Simulation summary

half-Heusler ScPdSb in F-43m; DFT-PBE; Poisson's ratio (Hill average) 0.301; longitudinal speed of sound in a polycrystal 4.787 km/s; transverse speed of sound in a polycrystal 2.553 km/s; elastic Debye temperature 305.0 K